DFT results

Ga2S3 (I-4)
functional: DFT-r2SCAN
density: 3.40 g/cm^3
E_compound − E_competing phases: 7 meV/atom
cohesive energy of the solid: 3.71 eV/atom
lab value: Ga2S3 (Cc): cohesive energy 3.92 eV per atom (heats of formation); Ga2S3 (α): density 3.65 g/cm³

W2B3 (P63/mmc)
functional: DFT-r2SCAN
density: 12.92 g/cm^3
E_compound − E_competing phases: 206 meV/atom
cohesive energy of the solid: 7.07 eV/atom
DOS(EF): 0.42 per eV per atom

IrKSSe(0001) (P-3m1)
functional: DFT-r2SCAN
remark: may be polar
surface energy: 0.60 J/m²

chromium disilicide(103) (I4/mmm), NSP calculation
functional: DFT-r2SCAN
surface energy: 2.48 J/m²

nitratine (sodium nitrate)
functional: r2SCAN+rVV10
net spin moment: 0.00 Bohr magnetons per atom

LuNi8Pd10ScTi4(001) (P4/mmm), NSP calculation
functional: DFT-r2SCAN
surface energy: 1.84 J/m²

Sr6PbZr(BO3)6 (R-3)
functional: r2SCAN+rVV10
incompressibility: 58 GPa

As6Ca6Cu5Rh (P-62m)
functional: DFT-HSE06
formation energy from the elements: -0.91 eV/atom

CdO5Zn4 (Pna2_1)
functional: DFT-HSE06
theoretical minimum vertical gap between the valence and conduction bands: 2.09 eV
density: 5.94 g/cm^3
E_compound − E_competing phases: 15 meV/atom

AgAu2NaO6Ti2 (C2)
functional: DFT-r2SCAN
incompressibility: 132 GPa

H2InLaRu(10-11) (P6_3/mmc)
functional: DFT-r2SCAN
surface energy: 1.10 J/m²

C2Sc3Ti (R-3m)
functional: DFT-r2SCAN
highest magnetic moment on any atom: 0.45 μ_B
net magnetization: 0.00 T
Fermi-level spin polarization magnitude: 0.00 %
energetic preference for ferromagnetism over the lowest-lying alternative ordering: -31 meV per magnetic atom

orthorhombic vanadium pentoxide (Pmmn)
functional: r2SCAN+U
incompressibility: 64 GPa
lab value: bulk modulus 50 GPa

Bi6O12Ta (R-3)
functional: DFT-r2SCAN
density: 9.27 g/cm^3
E_compound − E_competing phases: 48 meV/atom
cohesive energy of the solid: 4.51 eV/atom
DOS(EF): 0.49 per eV per atom

cubic titanium disulfide (Fd-3m)
functional: r2SCAN+rVV10
Wulff shape elongation: 1
particle flatness (Wulff model): 1
Wulff-averaged surface energy: 0.67 J/m²
energy of formation for a particle 5 nanometres in size: -1.394 eV/atom
degree of sphericity of the equilibrium crystal habit: 0.91

AgAl3 (P63/mmc), (11-20) surface
functional: r2SCAN+rVV10
surface energy: 0.70 J/m²

Ba2O5SmTl (Pnma)
functional: DFT-r2SCAN
average volume per atom: 19.1 Å^3/atom

NbMoC (P4/nmm)
functional: DFT-r2SCAN
incompressibility: 274 GPa

Re3Ni2Ir (Pmma)
functional: DFT-r2SCAN
shear modulus of elasticity: 140 GPa
E-modulus: 370 GPa

Lu7HfW11SbO48 (P1)
functional: DFT-HSE06
theoretical band gap Eg: 5.58 eV

Ba2IrO6Ta(110) (Fm-3m)
functional: DFT-r2SCAN
surface energy: 1.71 J/m²

Au2CuGaZn2(01-11) (P-3m1)
functional: the study of adsorption in HSE06 (starting from r2SCAN's structures)
Ead of H using HSE06: 0.09 eV
CO adsorption energy (HSE06): -0.71 eV
HSE06 adsorption energy difference E_ads(H) − E_ads(CO): 0.80 eV

B2LaRu3(20-21) (P6/mmm)
functional: DFT-r2SCAN
surface energy: 1.94 J/m²

CaGeI4 (Cmmm)
functional: DFT-r2SCAN
formation energy from the elements: -1.02 eV/atom

CsHf4KNOSb4 (P4/mmm)
functional: DFT-r2SCAN
average volume per atom: 27.4 Å^3/atom

Pt5TaZn (P4/mmm)
functional: DFT-r2SCAN
shear modulus of elasticity: 99 GPa
E-modulus: 257 GPa

Co2NiSi6 (Immm), (101) surface, no spin
functional: DFT-r2SCAN
surface energy: 1.59 J/m²

KLaCu2Sb2S6 (Pmn21), (010) surface
functional: the study of adsorption in HSE06+D4 (starting from r2SCAN+rVV10's structures)
E_ads of CO (HSE06+D4): -0.48 eV

ThGeO4 (I41/amd)
functional: DD-RSH-CAM with spin-orbit coupling
theoretical DD-RSH-CAM direct–fundamental gap difference Eg,dir − Eg: 0.03 eV

B6Ga (C2/m)
functional: DFT-r2SCAN
Wulff-averaged surface energy: 1.06 J/m²
surface area fraction of the dominant form on the equilibrium crystal shape: 53 %
particle flatness (Wulff model): 2.19
Wulff shape elongation: 1.02
degree of sphericity of the equilibrium crystal habit: 0.79
energy of formation for a particle 5 nanometres in size: 0.170 eV/atom

BCoNi2(101) (Pnma)
functional: DFT-r2SCAN
electron work function: 4.59 eV

ClGaPtTe3 (P-3m1)
functional: r2SCAN+D4
average volume per atom: 28.7 Å^3/atom